* SnGe₃Si₁₀ [R3m], +2% biaxial strain in the (0001) plane: r²SCAN lattice parameter a 4.005 Å, lattice constant c 67.19 Å, theoretical density 3.296 g/cm³, average nearest-neighbour interatomic distance 2.396 Å, minimum distance from Ge to its nearest neighbors 2.385 Å, longest Ge–neighbour distance in the first coordination sphere 2.545 Å
* Zn2Hg2SSe3 [P3m1], +2.4% biaxial strain in the (0001) plane, other dimensions held: HSE computed electronic band gap 0.73 eV
* C₁₀H₈Cl₂CuI₂N₂ [P-1]: HSE06+D3(BJ) computed electronic band gap 2.98 eV
* C₂₄H₁₅PF₆O₈S₈ [P-1]: DFT-LDA formation energy per atom -0.57 eV atom⁻¹